compound & symmetry & system & method & remark & result \\
\hline
Mg$_{2}$HgZn$_{3}$S$_{6}$ & Cm & neutral S-site vacancy (V$_\text{S}$) (next to 1 Hg, 2 Mg and 1 Zn), relative to the pure elements, supercell of 36 atoms & PET-OMat-S (machine-learned potential) & - & defect formation energy 2.11 eV \\
MgRh3Zn2O8 & R-3m & neutral O vacancy (next to 3 Rh and 1 Zn), 28-atom cell, from the pure elements & DFT (r2SCAN) & - & defect formation energy 3.32 eV \\
ReW$_2$Mo$_2$S$_9$Te & Cm & - & DFT (r2SCAN) & - & mean density of states in a window of roughly ±0.4 eV centred on E$_{F}$ 0.296 states/eV per atom; spin polarization around the Fermi energy 18.00 %; maximum spin magnetic moment on a single atom 0.533 μ_B \\
Sr$_{2}$Pd$_{3}$Ge & R$\bar{3}$m & neutral Pd-site vacancy (V$_\text{Pd}$), relative to the pure elements, supercell of 24 atoms & DFT-LDA & doubtful: it includes the strain energy of another functional's geometry & defect formation energy 1.71 eV \\
NbW$_{3}$Mo$_{2}$ & P4/mmm & neutral W-site vacancy (V$_\text{W}$) (next to 4 Mo and 4 W), relative to the pure elements, supercell of 24 atoms & DFT (r2SCAN) & - & defect formation energy 4.35 eV \\
AgCuO2 & P21/c & (010) surface, 8.2 Å film & DFT (r2SCAN) & - & average nearest-neighbor distance 1.891 angstrom; z$_{max}$ − z$_{min}$ of the slab's atomic positions 7.516 angstrom; smallest interatomic separation 1.747 angstrom \\
V10Si6C & P-31m & W substituting for V (site 3 of 3), 1 in 20 & DFT (r2SCAN) & - & lattice constant a 7.112 angstrom; lattice constant c 4.796 angstrom; mean shortest interatomic distance from the doping site 2.117 angstrom; atomic volume change ΔΩ/Ω$_{0}$ 0.429 % \\
CrPSe$_{4}$ & P$\bar{1}$ & neutral Se-site vacancy (V$_\text{Se}$) (site 2 of 4), 36 atoms/cell & rVV10 & - & net spin magnetisation per cell 18 μ_B; maximum spin magnetic moment on a single atom 2.903 μ_B \\